Calculated properties

| Compound | Space group | Case | Functional | Cleaving energy [J/m^2] |
|---|---|---|---|---|
| monoclinic ZrPtSSe3 | Cm | sheet, thickness 1 layer | r2SCAN+D3(BJ) | 0.4 |
| monoclinic SbGaTe3 | P2_1/m | sheet, thickness 1 layer | HSE06+D3 | 0.2 |
| GaAl2Te3 | C2/m | sheet, 2 layers | MACE-MPA-0+D3(BJ) (machine-learned potential) | 0.3 |
| monoclinic hafnium zirconium titanium sulfide Hf2ZrTi2S10 | C2/m | sheet, thickness 1 layer | SevenNet-0+D3(BJ) (machine-learned potential) | 0.5 |
| trigonal TiP2O6F2 | P-3m1 | sheet, 3-layer-thick film | HSE06+D3 | 0.2 |
| monoclinic NaH2I | P2_1/m | sheet, 2-layer-thick film | HSE06+D3 | 0.1 |
| monoclinic Mo2ReS4Se2 | Cm | sheet, 2-layer-thick film | r2SCAN+D3(BJ) | 0.5 |
| monoclinic HfPt4S4Se6 | Cm | sheet, thickness 1 layer | rVV10 | 0.4 |